Computed values

tetragonal Al3Ti (I4/mmm, No. 139), interstitial sulfur atom (S_i), in equilibrium with S2 at 1 bar, compound phases excluded
functional: PBEsol on rescaled r²SCAN geometries
remark: not checked against measurements
log10 of the solubility in S atoms per host atom (100 °C): -17.2
log10 of the solubility in S atoms per host atom (400 °C): -11.9
log10 of the solubility in S atoms per host atom (800 °C): -9.4

TiAlN2 (I41/amd), interstitial S, S takes a site of N and pushes that atom out, under 1 bar of S2, if no compound forms
functional: PBEsol on rescaled r²SCAN geometries
remark: not checked against measurements; the small cell strains the interstitial, raising its energy
log10 of the solubility in S atoms per host atom (100 °C): -75.4
log10 of the solubility in S atoms per host atom (400 °C): -44.1
log10 of the solubility in S atoms per host atom (800 °C): -29.5

orthorhombic IrSi (Pnma, No. 62), interstitial sulfur atom (S_i), in equilibrium with H2S and H2 at 1 bar each, compound phases excluded
functional: r²SCAN
remark: not checked against measurements
log10 of the solubility in S atoms per host atom (100 °C): -44.8
log10 of the solubility in S atoms per host atom (400 °C): -26.3
log10 of the solubility in S atoms per host atom (800 °C): -17.6

hexagonal Co (P6_3/mmc, No. 194), vacancy-trapped sulfur, FM, with equilibrium vacancies, at 1 bar S2, compound formation neglected
functional: PBEsol on rescaled RPBE geometries
remark: not checked against measurements; beyond the dilute limit, so only a formal value
log10 of the solubility in S atoms per host atom (100 °C): 4.0
log10 of the solubility in S atoms per host atom (400 °C): 0.8
log10 of the solubility in S atoms per host atom (800 °C): -0.6

cubic W (Pm-3n, No. 223), vacancy-trapped sulfur, lowest-energy W site, thermal-equilibrium vacancies, p(S2) = 1 bar, no compound formed
functional: r²SCAN
remark: not checked against measurements
log10 of the solubility in S atoms per host atom (100 °C): -25.6
log10 of the solubility in S atoms per host atom (400 °C): -16.1
log10 of the solubility in S atoms per host atom (800 °C): -11.6

cubic Ni3Si (Pm-3m, No. 221), interstitial sulfur atom (S_i), in equilibrium with H2S and H2 at 1 bar each, compound phases excluded
functional: r²SCAN
remark: not checked against measurements; the small cell strains the interstitial, raising its energy
log10 of the solubility in S atoms per host atom (100 °C): -61.7
log10 of the solubility in S atoms per host atom (400 °C): -35.2
log10 of the solubility in S atoms per host atom (800 °C): -22.8